Computed values

rhombohedral Na2TcI6 [R-3, no. 148]
functional: DFT-r2SCAN
magnetisation μ0M in r2SCAN: 0.00 T

HgTcF6 [P4/m]
functional: DFT-r2SCAN
magnetisation μ0M in r2SCAN: 0.00 T

elpasolite K2NaFeF6
functional: DFT-r2SCAN
magnetisation μ0M in r2SCAN: 0.00 T

hexagonal ThCo2 [P6/mmm, no. 191]
functional: DFT-r2SCAN
magnetisation μ0M in r2SCAN: 0.00 T

trigonal LiMnWCl6 [P312, no. 149]
functional: DFT-r2SCAN
magnetisation μ0M in r2SCAN: 0.00 T

tetragonal LaMnGa [P4/nmm, no. 129]
functional: DFT-r2SCAN
magnetisation μ0M in r2SCAN: 0.00 T

trigonal CaMn2TeCl4 [P-3m1, no. 164]
functional: DFT-r2SCAN
magnetisation μ0M in r2SCAN: 0.00 T

BaMnGe [P4/nmm]
functional: DFT-r2SCAN
magnetisation μ0M in r2SCAN: 0.00 T

Sr2MnTeO6 [Fm-3m]
functional: DFT-r2SCAN
magnetisation μ0M in r2SCAN: 0.00 T